Formula, Symmetry, Method, Result
Al2Ir2Y, I4/mmm, r²SCAN, ρλ figure of merit along the worst transport axis 13.5 ×10⁻¹⁶ Ω m²
Pt2NiCo5, Pbam, r²SCAN, ρλ figure of merit along the worst transport axis 9.94 ×10⁻¹⁶ Ω m²; transport spin polarisation 64 %
Sn4Ir3RhCa2, P-4m2, r²SCAN, ρλ figure of merit along the worst transport axis 53.0 ×10⁻¹⁶ Ω m²
Y8SeS3, R-3m, r²SCAN+rVV10, ρλ figure of merit along the worst transport axis 38.3 ×10⁻¹⁶ Ω m²
Sc4Zn2In5, P2/m, r²SCAN, ρλ figure of merit along the worst transport axis 23.2 ×10⁻¹⁶ Ω m²; transport spin polarisation -10 %
WV3, Cmcm, r²SCAN, ρλ figure of merit along the worst transport axis 14.9 ×10⁻¹⁶ Ω m²
IrSrN, P42/mmc, r²SCAN, ρλ figure of merit along the worst transport axis 227 ×10⁻¹⁶ Ω m²
RuFe2Si, Pmmm, r²SCAN, ρλ figure of merit along the worst transport axis 92.7 ×10⁻¹⁶ Ω m²
PtCo5, P4/mmm, r²SCAN, ρλ figure of merit along the worst transport axis 11.6 ×10⁻¹⁶ Ω m²; transport spin polarisation 49 %
Mg9Y2Ca, R-3m, r²SCAN, ρλ figure of merit along the worst transport axis 18.7 ×10⁻¹⁶ Ω m²; transport spin polarisation -16 %
ScTaGa, P4/nmm, r²SCAN, ρλ figure of merit along the worst transport axis 199 ×10⁻¹⁶ Ω m²
LaCoRuGa2, I-4m2, r²SCAN, ρλ figure of merit along the worst transport axis 44.5 ×10⁻¹⁶ Ω m²; transport spin polarisation 19 %